First-principles data

formula, space group, system, method, remark, result
Ba4Pt, "Pm-3m, cubic", ε_biax = +0.75% in the (001) plane, r²SCAN+rVV10, -, electronic density of states near the Fermi level (within about 0.2 eV) 0.741 states/eV per atom; ΔE vs. the undeformed cell 0.684 meV atom⁻¹; average of the two in-plane principal stresses (tension taken as positive) 0.279 GPa
PdAgF4, "C2/m, monoclinic", -, vdW-DF-C09, -, electronic density of states near the Fermi level (within about 0.2 eV) 0.549 states/eV per atom
Mg4PbP2Bi2, "P4/mmm, tetragonal", -, rSCAN, "doubtful: the average over energy may be far from the value at the Fermi level itself, and can even change the other way", electronic density of states near the Fermi level (within about 0.2 eV) 0.582 states/eV per atom
ScGa, "Pnma, orthorhombic", -, r²SCAN, -, electronic density of states near the Fermi level (within about 0.2 eV) 0.712 states/eV per atom; GH 56.00 GPa; E_VRH 137.7 GPa; νH 0.229; polycrystalline longitudinal sound velocity 5.763 km s⁻¹; polycrystalline transverse sound velocity 3.415 km s⁻¹